Simulation summary

H3PO4-mediated Ge–O cleavage of Ge(OH)3-OSiH3 in water (cluster model for the oxide of SiGe), no additional explicit waters, 1 M etchant, associative pathway by LC-ωPBE-D3(BJ)/SMD//B3LYP-D4 (remark: this method missed its lab check) => ΔG‡ at 25 °C (maximum rise in G from the reactants or any prior minimum) 45.1 kJ/mol, lg(k/s⁻¹) per bond from Eyring theory at 25 °C and c(etchant) = 1 mol/L 4.9